Formula  Symmetry  System  Theory  Remark  Result  observed
Sr2ZnGeS5  P4/nmm  -  r2SCAN  -  crystallographic density D$_{x}$ 3.38 g cm⁻³; energy relative to competing phases 280 meV per atom; atomization energy per atom 3.85 eV per atom; density of states at the Fermi level 0.02 per eV per atom  -
monoclinic Co$_{5}$Mo$_{6}$Si$_{7}$  C2/m  (40$\bar{1}$)-oriented surface, no spin  r2SCAN  -  γ$_{surf}$ 2.5 J/m^2  -
cubic ReTc$_{3}$  Pm$\bar{3}$n  (321)-oriented surface  PBEsol  -  E$_{vac}$ − E$_{F}$ 4.6 eV  -
cubic NiO  Fm$\bar{3}$m  -  HSE06  -  calculated band-gap energy 4.5 eV  band gap = 3.7 eV (rock salt)
hexagonal C$_{3}$Ca$_{3}$Se  P$\bar{6}$m2  -  HSE06  -  calculated min. direct gap 2.77 eV  -
monoclinic CdCuO$_{2}$  P2/c  -  r2SCAN+U  -  crystallographic density D$_{x}$ 7.41 g cm⁻³; energy relative to competing phases 12 meV per atom; density of states at the Fermi level 0.03 per eV per atom  -
monoclinic AlNO$_{4}$  P2$_{1}$  start: r²SCAN  G0W0 from r2SCAN  -  lowest direct QP gap from one-shot GW starting from r2SCAN 7.97 eV; direct QP gap minus fundamental QP gap (G_0W_0 from r2SCAN) 0.26 eV  -
monoclinic Bi$_{4}$NiScZn$_{3}$  Pm  -  r2SCAN+rVV10  -  E$_{form}$ -0.2 eV per atom  -
Hf7B2  P-6m2  no spin  r2SCAN  -  crystallographic density D$_{x}$ 12.87 g cm⁻³; atomization energy per atom 6.66 eV per atom; density of states at the Fermi level 0.493 per eV per atom  -
TmHf3O3N3  I213  -  HSE06  4f levels left out  calculated band-gap energy 3.9 eV  -
rhombohedral Sb$_{2}$Te$_{4}$V  R$\bar{3}$m  -  r2SCAN+rVV10  -  E$_{form}$ -0.2 eV per atom  -
AgMg2F6  P42/mnm  -  HSE06  -  calculated band-gap energy 2.6 eV  -
orthorhombic Br$_{2}$Fe$_{2}$S  Cmcm  -  r2SCAN+rVV10  -  crystallographic density D$_{x}$ 4.09 g cm⁻³; energy relative to competing phases 19 meV per atom; atomization energy per atom 3.79 eV per atom  -
monoclinic MnO$_{5}$RhZr  Cc  -  r2SCAN+U  -  mean atomic volume 11 Å3/atom  -
hexagonal COsRe$_{2}$  P6$_{3}$mc  -  r2SCAN  -  rigidity modulus 268 GPa; Young's modulus 661 GPa  -
tetragonal B$_{2}$MnMoNb  P4/mbm  -  r2SCAN  -  crystallographic density D$_{x}$ 7.89 g cm⁻³; energy relative to competing phases 13 meV per atom; atomization energy per atom 6.11 eV per atom; density of states at the Fermi level 0.30 per eV per atom  -